Calculated properties

the aqueous equilibrium [Cu(C3H4N2)2(H2O)4]²⁺ ⇌ [Cu(C3H4N2)2(OH)(H2O)2]⁺ + H2O + H⁺, ligand, in any protonation state: imidazole by ωB97M-V/C-PCM//B3LYP-D4 with no outer waters and a literature proton hydration energy (remark: the same calculation in ωB97M-V/SMD missed its lab check) -> pK_a at 25 °C 4.3
dissociation of [Cr(C2H6O7P2)(H2O)4]⁺ into [Cr(C2H5O7P2)(H2O)4] and H⁺ in aqueous solution, ligand, in any protonation state: 1-hydroxyethane-1,1-diphosphonate by ωB97M-V/SMD//B3LYP-D4 with 12 explicit outer waters (remark: this method missed its lab check; the method's mean absolute error on like measurements is 1.6 log units) -> pK_a at 25 °C 4.5, standard free energy of reaction (ΔG°_r, 25 °C) 25.9 kJ/mol
acid dissociation [Ag(C2H8N2)(H2O)2]⁺(aq) ⇌ [Ag(C2H8N2)(OH)](aq) + H2O + H⁺(aq), ligand, in any protonation state: ethylenediamine by DLPNO-CCSD(T)/CBS//B3LYP-D4 plus ωB97M-V/SMD solvation with no outer waters and a literature proton hydration energy (remark: the same calculation in ωB97M-V/SMD missed its lab check; the method's mean absolute error on like measurements is 4.4 log units) -> pK_a at 25 °C 11.7
acid dissociation [Fe(C6H4O2)(H2O)4] ⇌ [Fe(C6H4O2)(OH)(H2O)2]⁻ + H2O + H⁺ in aqueous solution, ligand, in any protonation state: catecholate by PBE0-D3(BJ)/SMD//B3LYP-D4 with no outer waters and a literature proton hydration energy (remark: the same calculation in ωB97M-V/SMD missed its lab check; the method's mean absolute error on like measurements is 4.1 log units) -> pK_a at 25 °C 12.0
the aqueous equilibrium [La(C2H5O7P2)(H2O)5] ⇌ [La(C2H4O7P2)(H2O)5]⁻ + H⁺, ligand, in any protonation state: 1-hydroxyethane-1,1-diphosphonate by ωB97M-V/SMD//B3LYP-D4 with no outer waters and a literature proton hydration energy (remark: this method missed its lab check; the method's mean absolute error on like measurements is 4.1 log units) -> pK_a at 25 °C 9.7, standard free energy of reaction (ΔG°_r, 25 °C) 55.3 kJ/mol
acid dissociation [Ce(C6H5O7)(H2O)6] ⇌ [Ce(C6H5O7)(OH)(H2O)4]⁻ + H2O + H⁺ in aqueous solution, ligand, in any protonation state: citrate by ωB97M-V/C-PCM//B3LYP-D4 with no outer waters and a literature proton hydration energy (remark: the same calculation in ωB97M-V/SMD missed its lab check) -> pK_a at 25 °C 9.3
loss of H⁺ from the neutral complex [TiO(H2PO4)2(H2O)3] to give [Ti(H2PO4)2(OH)3(H2O)]⁻ in water, ligand, in any protonation state: phosphate by ωB97M-V/SMD//B3LYP-D4 with no outer waters and a literature proton hydration energy (remark: this method missed its lab check; the method's mean absolute error on like measurements is 4.1 log units) -> pK_a at 25 °C -0.2, standard free energy of reaction (ΔG°_r, 25 °C) -1.1 kJ/mol
the aqueous equilibrium [Cd(C2H5O7P2)(H2O)4]⁻ ⇌ [Cd(C2H4O7P2)(H2O)4]²⁻ + H⁺, ligand, in any protonation state: 1-hydroxyethane-1,1-diphosphonate by r2SCAN-D4/SMD//B3LYP-D4 with 12 explicit outer waters (remark: the same calculation in ωB97M-V/SMD missed its lab check; the method's mean absolute error on like measurements is 2.6 log units) -> pK_a at 25 °C 7.3
aqueous equilibrium [Ce(C2HO4)(H2O)8]³⁺ ⇌ [Ce(C2O4)(H2O)6]²⁺ + 2 H2O + H⁺, ligand, in any protonation state: oxalate by ωB97M-V/C-PCM//B3LYP-D4 with no outer waters and a literature proton hydration energy (remark: the same calculation in ωB97M-V/SMD missed its lab check) -> pK_a at 25 °C -14.7
the aqueous equilibrium [Sr(C2H6O7P2)(H2O)5] + 2 H2O ⇌ [Sr(C2H5O7P2)(H2O)7]⁻ + H⁺, ligand, in any protonation state: 1-hydroxyethane-1,1-diphosphonate by ωB97M-V/C-PCM//B3LYP-D4 with no outer waters and a literature proton hydration energy (remark: the same calculation in ωB97M-V/SMD missed its lab check) -> pK_a at 25 °C 11.3
equilibrium [Bi(C6H5N3)(H2O)8]³⁺ ⇌ [Bi(C6H5N3)(OH)(H2O)6]²⁺ + H2O + H⁺ in aqueous solution, ligand, in any protonation state: benzotriazole by r2SCAN-D4/SMD//B3LYP-D4 with no outer waters and a literature proton hydration energy (remark: the same calculation in ωB97M-V/SMD missed its lab check; the method's mean absolute error on like measurements is 4.0 log units) -> pK_a at 25 °C 1.2
the aqueous equilibrium [Hf(C6H6O7)(H2O)5]²⁺ ⇌ [Hf(C6H5O7)(H2O)5]⁺ + H⁺, ligand, in any protonation state: citrate by ωB97M-V/C-PCM//B3LYP-D4 with no outer waters and a literature proton hydration energy (remark: the same calculation in ωB97M-V/SMD missed its lab check) -> pK_a at 25 °C -6.6
loss of H⁺ from the neutral complex [Pt(C2O4)(H2O)2] to give [Pt(C2O4)(OH)(H2O)]⁻ in water, ligand, in any protonation state: oxalate by ωB97M-V/SMD//B3LYP-D4 with 12 explicit outer waters plus a DLPNO-CCSD(T) correction found without them (remark: the same calculation in ωB97M-V/SMD missed its lab check; the method's mean absolute error on like measurements is 1.9 log units) -> pK_a at 25 °C 5.6
[Cd(C3H3O4)(H2O)5]⁺(aq) + H2O(aq) ⇌ [Cd(C3H2O4)(H2O)6](aq) + H⁺(aq), ligand, in any protonation state: malonate by PBE0-D3(BJ)/SMD//B3LYP-D4 with no outer waters and a literature proton hydration energy (remark: the same calculation in ωB97M-V/SMD missed its lab check; the method's mean absolute error on like measurements is 4.1 log units) -> pK_a at 25 °C 9.7
aqueous protolytic equilibrium [Co(C2H7O7P2)(H2O)4]²⁺ ⇄ [Co(C2H6O7P2)(H2O)4]⁺ + H⁺, ligand, in any protonation state: 1-hydroxyethane-1,1-diphosphonate by PBE0-D3(BJ)/SMD//B3LYP-D4 with no outer waters and a literature proton hydration energy (remark: the same calculation in ωB97M-V/SMD missed its lab check; the method's mean absolute error on like measurements is 4.1 log units) -> pK_a at 25 °C -7.4
acid dissociation [CeF3(H2O)4] ⇌ [CeF3(OH)(H2O)2]⁻ + H2O + H⁺ in aqueous solution by LC-ωPBE-D3(BJ)/SMD//B3LYP-D4 with no outer waters and a literature proton hydration energy (remark: the same calculation in ωB97M-V/SMD missed its lab check; the method's mean absolute error on like measurements is 4.1 log units) -> pK_a at 25 °C 14.7
[Au(C2O4)(H2O)]⁻ = [Au(C2O4)(OH)]²⁻ + H⁺ (aqueous), ligand, in any protonation state: oxalate by ωB97M-V/SMD//B3LYP-D4 with no outer waters and a literature proton hydration energy (remark: this method missed its lab check; the method's mean absolute error on like measurements is 4.1 log units) -> pK_a at 25 °C 4.7, standard free energy of reaction (ΔG°_r, 25 °C) 26.6 kJ/mol
the aqueous equilibrium [TaO(C2H4NO2)2(OH)(H2O)] ⇌ [TaO(C2H4NO2)2(OH)2]⁻ + H⁺, ligand, in any protonation state: glycinate by r2SCAN-D4/SMD//B3LYP-D4 with no outer waters and a literature proton hydration energy (remark: the same calculation in ωB97M-V/SMD missed its lab check; the method's mean absolute error on like measurements is 4.0 log units) -> pK_a at 25 °C 8.5
reaction of [Mn(C3H2O4)(H2O)4] with H2O in water to give [Mn(C3H2O4)(OH)(H2O)4]⁻ and H⁺, ligand, in any protonation state: malonate by ωB97M-V/SMD//B3LYP-D4 with 12 explicit outer waters (remark: this method missed its lab check; the method's mean absolute error on like measurements is 1.6 log units) -> pK_a at 25 °C 11.3, standard free energy of reaction (ΔG°_r, 25 °C) 64.5 kJ/mol
formation of [Hg(C3H4N2)(OH)(H2O)]⁺(aq) from [Hg(C3H4N2)(H2O)5]²⁺(aq) with release of H⁺ and 3 H2O into solution, ligand, in any protonation state: imidazole by DLPNO-CCSD(T)/CBS//B3LYP-D4 plus ωB97M-V/SMD solvation with no outer waters and a literature proton hydration energy (remark: the same calculation in ωB97M-V/SMD missed its lab check; the method's mean absolute error on like measurements is 4.4 log units) -> pK_a at 25 °C -8.3
acid dissociation [Cd(SO4)(H2O)5] ⇌ [Cd(SO4)(OH)(H2O)3]⁻ + H2O + H⁺ in aqueous solution, ligand, in any protonation state: sulfate by ωB97M-V/C-PCM//B3LYP-D4 with no outer waters and a literature proton hydration energy (remark: the same calculation in ωB97M-V/SMD missed its lab check) -> pK_a at 25 °C 10.8
loss of H⁺ from the neutral complex [Ag(C2HO4)(H2O)2] to give [Ag(C2O4)(H2O)2]⁻ in water, ligand, in any protonation state: oxalate by ωB97M-V/SMD//B3LYP-D4 with 12 explicit outer waters (remark: this method missed its lab check; the method's mean absolute error on like measurements is 1.6 log units) -> pK_a at 25 °C 2.2, standard free energy of reaction (ΔG°_r, 25 °C) 12.5 kJ/mol
loss of H⁺ from the neutral complex [Au(C2H4NO2)(H2O)] to give [Au(C2H4NO2)(OH)]⁻ in water, ligand, in any protonation state: glycinate by r2SCAN-D4/SMD//B3LYP-D4 with 12 explicit outer waters (remark: the same calculation in ωB97M-V/SMD missed its lab check; the method's mean absolute error on like measurements is 2.6 log units) -> pK_a at 25 °C 3.3
formation of [Hg(C2H7NO)(OH)]⁺(aq) from [Hg(C2H7NO)(H2O)3]²⁺(aq) with release of H⁺ and 2 H2O into solution, ligand, in any protonation state: ethanolamine by ωB97M-V/SMD//B3LYP-D4 with no outer waters and a literature proton hydration energy (remark: this method missed its lab check; the method's mean absolute error on like measurements is 4.1 log units) -> pK_a at 25 °C -4.8, standard free energy of reaction (ΔG°_r, 25 °C) -27.5 kJ/mol
dissociation of [Pb(H3SiO4)(H2O)3]⁺ into [Pb(H3SiO4)(OH)(H2O)2] and H⁺ in aqueous solution, ligand, in any protonation state: silicate by ωB97M-V/SMD//B3LYP-D4 with 12 explicit outer waters plus a DLPNO-CCSD(T) correction found without them (remark: the same calculation in ωB97M-V/SMD missed its lab check; the method's mean absolute error on like measurements is 1.9 log units) -> pK_a at 25 °C 7.4
aqueous protolytic equilibrium [Ca(NH2OH)(H2O)7]²⁺ ⇄ [Ca(NH2OH)(OH)(H2O)6]⁺ + H⁺, ligand, in any protonation state: hydroxylamine by ωB97M-V/SMD//B3LYP-D4 with no outer waters and a literature proton hydration energy (remark: this method missed its lab check; the method's mean absolute error on like measurements is 4.1 log units) -> pK_a at 25 °C 9.8, standard free energy of reaction (ΔG°_r, 25 °C) 56.0 kJ/mol
acid dissociation equilibrium [Ru(C3H4N2)2(H2O)4]³⁺ ⇌ [Ru(C3H4N2)2(OH)(H2O)3]²⁺ + H⁺ in water, ligand, in any protonation state: imidazole by PBE0-D3(BJ)/SMD//B3LYP-D4 with 12 explicit outer waters (remark: the same calculation in ωB97M-V/SMD missed its lab check; the method's mean absolute error on like measurements is 2.2 log units) -> pK_a at 25 °C -1.2
the aqueous equilibrium [Co(HSO4)(H2O)5]²⁺ ⇌ [Co(SO4)(H2O)5]⁺ + H⁺, ligand, in any protonation state: sulfate by ωB97M-V/SMD//B3LYP-D4 with no outer waters and a literature proton hydration energy (remark: this method missed its lab check; the method's mean absolute error on like measurements is 4.1 log units) -> pK_a at 25 °C -11.6, standard free energy of reaction (ΔG°_r, 25 °C) -66.0 kJ/mol
the aqueous equilibrium [Sc(H2PO4)(H2O)5]²⁺ ⇌ [Sc(HPO4)(H2O)5]⁺ + H⁺, ligand, in any protonation state: phosphate by PBE0-D3(BJ)/SMD//B3LYP-D4 with no outer waters and a literature proton hydration energy (remark: the same calculation in ωB97M-V/SMD missed its lab check; the method's mean absolute error on like measurements is 4.1 log units) -> pK_a at 25 °C 2.7
loss of H⁺ from the neutral complex [B(H2PO4)(OH)2] to give [B(HPO4)(OH)2]⁻ in water, ligand, in any protonation state: phosphate by ωB97M-V/SMD//B3LYP-D4 with no outer waters and a literature proton hydration energy (remark: this method missed its lab check; the method's mean absolute error on like measurements is 4.1 log units) -> pK_a at 25 °C -2.2, standard free energy of reaction (ΔG°_r, 25 °C) -12.5 kJ/mol
formation of [Hg(C2H8N2)(OH)]⁺(aq) from [Hg(C2H8N2)(H2O)4]²⁺(aq) with release of H⁺ and 3 H2O into solution, ligand, in any protonation state: ethylenediamine by ωB97M-V/SMD//B3LYP-D4 with 12 explicit outer waters (remark: this method missed its lab check; the method's mean absolute error on like measurements is 1.6 log units) -> pK_a at 25 °C 4.9, standard free energy of reaction (ΔG°_r, 25 °C) 28.0 kJ/mol
loss of H⁺ from the neutral complex [As(C2O4)(OH)(H2O)] to give [As(C2O4)(OH)2]⁻ in water, ligand, in any protonation state: oxalate by ωB97M-V/SMD//B3LYP-D4 with 12 explicit outer waters (remark: this method missed its lab check; the method's mean absolute error on like measurements is 1.6 log units) -> pK_a at 25 °C -2.2, standard free energy of reaction (ΔG°_r, 25 °C) -12.3 kJ/mol